{"compound": "MnMgOS", "space_group": "Cm", "system": "on the lattice of MnFeOS", "method": "DFT (PBE)", "highest spin magnetic moment among all atomic sites [μ_B]": 4.255}
{"compound": "CaGa2P2", "space_group": "P63/mmc", "method": "DFT (PBE)", "remark": "without LO-TO splitting", "highest optical phonon frequency at Γ [1/cm]": 315}
{"compound": "TaPtGe", "space_group": "P4/nmm", "system": "at 2 GPa", "method": "DFT (PBE)", "cell volume per atom [Å3/atom]": 17.1}
{"compound": "TlGaSe2 (thallium gallium diselenide)", "space_group": "I222", "system": "+1% uniaxial strain along [010]", "method": "DFT (PBE)", "unit-cell edge length a [Å]": 6.790, "b lattice parameter [Å]": 7.994, "length of lattice vector c [Å]": 8.159, "mass per unit volume [g/cc]": 6.480, "mean NN distance [Å]": 2.719, "d_min(Ga–first shell) [Å]": 2.468, "measured": "unstrained TlGaSe2 (C2/c): density = 6.4 g/cm³"}
{"compound": "GaBO2Te", "space_group": "Cc", "method": "rSCAN", "computed lowest direct bandgap [eV]": 1.389}
{"compound": "Y2Se2Te", "space_group": "I-4m2", "system": "at 6 GPa", "method": "GW (G0W0 from PBE)", "remark": "doubtful: the step to a band edge, which was taken from another method's bands, may not hold here", "computed lowest direct bandgap [eV]": 1.057}
{"compound": "MoSn2", "space_group": "P6_222", "method": "DFT (PBEsol)", "mass per unit volume [g/cc]": 9.669, "mean NN distance [Å]": 2.878, "unit-cell edge length a [Å]": 5.177, "length of lattice vector c [Å]": 7.402, "avg. NN distance at the Sn site (10 neighbors) [Å]": 2.948}
{"compound": "WMoN2", "space_group": "Pmc21", "system": "-0.8% biaxial strain in the (010) plane", "method": "DFT (PBEsol)", "longest W–X distance (X = first-shell neighbor) [Å]": 2.175, "strain along the (010) plane normal [%]": 0.725}
{"compound": "Hf2NbMo2C5", "space_group": "I4/mmm", "method": "r2SCAN meta-GGA", "computed band-gap energy [eV]": 0.00}
{"compound": "InAl3P2As2", "space_group": "Pmm2", "method": "DFT (PBE)", "computed lowest direct bandgap [eV]": 1.348}
{"compound": "CrFeB8", "space_group": "P2/m", "system": "-3% uniaxial strain along [100]", "method": "DFT (PBEsol)", "computed band-gap energy [eV]": 0.00}
{"compound": "LaYAl2O6", "space_group": "R32", "method": "DFT (PBE)", "effective mass of electrons [m₀]": 1.32}
{"compound": "Al2CO", "space_group": "P-6m2", "method": "HSEsol", "computed band-gap energy [eV]": 2.76}
{"compound": "Al3GaSe6", "space_group": "R3", "method": "DFT (PBEsol)", "computed lowest direct bandgap [eV]": 0.767}
{"compound": "WMoSe3Te", "space_group": "P3m1", "method": "PBE+D3(BJ)", "cell volume per atom [Å3/atom]": 20.7}
{"compound": "Mn5Ge2Si", "space_group": "Pbam", "method": "DFT (PBE)", "heat of formation [eV per atom]": -0.13}
{"compound": "TaNb3O8", "space_group": "Cmmm", "method": "DFT (PBEsol)", "remark": "without LO-TO splitting", "highest optical phonon frequency at Γ [1/cm]": 676}
{"compound": "Fe9PtPd2", "space_group": "P4/mmm", "system": "-1% biaxial strain in the (001) plane", "method": "DFT (PBEsol)", "strain along the (001) plane normal [%]": 1.685}
{"compound": "ZrSi2O6", "space_group": "C2", "method": "SevenNet-0 (machine-learned potential)", "cell volume per atom [Å3/atom]": 17.0}
{"compound": "Nb4S3Se5", "space_group": "P3m1", "system": "+3% biaxial strain in the (0001) plane, other dimensions held", "method": "DFT (PBE)", "remark": "doubtful: the average over energy may be far from the value at the Fermi level itself, and can even change the other way", "density of electronic states g(E) within roughly 0.4 eV on either side of the Fermi level [states/eV per atom]": 0.738}
{"compound": "CdZnTe2", "space_group": "P3m1", "method": "r2SCAN meta-GGA", "heat of formation [eV per atom]": -0.54}
{"compound": "In2TeS", "space_group": "Fmmm", "system": "+3% biaxial strain in the (010) plane", "method": "DFT (PBEsol)", "strain energy per atom [meV atom⁻¹]": 8.688, "avg. in-plane stress (+ = tension) [GPa]": 1.666}
{"compound": "VPtNi2Si4", "space_group": "Pm", "method": "PET-OMat-S (machine-learned potential)", "heat of formation [eV per atom]": -0.31}
{"compound": "KAlF4 (potassium tetrafluoroaluminate)", "space_group": "Cmmm", "method": "DFT (PBEsol)", "static dielectric constant": 5.2}